Within a mean-field microkinetic model on RPBE//rev-vdW-DF2 (worse than guessing on published processes), thermal ALD of RuAl on Al-terminated RuAl(100) from RuCp2, then Al(CH3)3, then H2 (doses: 10 Pa for 2 s then 100 Pa for 10 s then 100 Pa for 10 s, with 5 s purges) (remark: this model missed its lab check; the model has no sink for the precursor's carbon, so any that stays limits growth; no growth of RuAl; that may be false, as this functional puts deposition too far uphill) is found to have a net Al GPC at 100 °C of 0.00 atoms/nm² and a net Ru GPC at 100 °C of 0.00 atoms/nm².